Simulation summary

When Nb2FeBa3O9 (P-3m1) is calculated with r2SCAN meta-GGA, the volume is 14 Å³/atom. When AlPd6Ba2Sb (R-3m) is calculated with SevenNet-0 (machine-learned potential), the volume is 24 Å³/atom. When Sc6GaZn (Amm2) is calculated with PET-OMAD-S (machine-learned potential), the volume is 20 Å³/atom. We ran DFT (PBEsol) on LuRbPo2 (R-3m) (remark: doubtful: it relaxed to a cell whose proportions differ from the given one's by over 8%) and found that its volume is 37 Å³/atom.